DFT results

Ba4MnTi3(BO3)8 (space group R-3c); r2SCAN+rVV10; K_0 111 GPa
Ni2AlO4 (space group P4332); r2SCAN; K_0 220 GPa
HfMnSi (space group Pnma); r2SCAN; K_0 138 GPa
CdMoS2 (space group P-6m2); r2SCAN; K_0 49 GPa
Mn3Cu (space group P4/nmm); r2SCAN; K_0 97 GPa
BaCaIn4Bi2Sb2 (space group R-3m); r2SCAN+rVV10; K_0 39 GPa
Bi3SbPo2Te4 (space group R-3m); r2SCAN+rVV10; K_0 30 GPa
V2O5 (space group C2/c); r2SCAN+rVV10; K_0 37 GPa [expt.: V2O5 (Pmmn): bulk modulus 50 GPa]